First-principles data

Task: estimate the revPBE+D3 result for zinc-blende mercury selenide.
Answer: Γ-point TO mode frequency 125 cm-1
In experiments on HgSe (F-43m), the zone-centre TO phonon is 121 cm⁻¹ (cubic).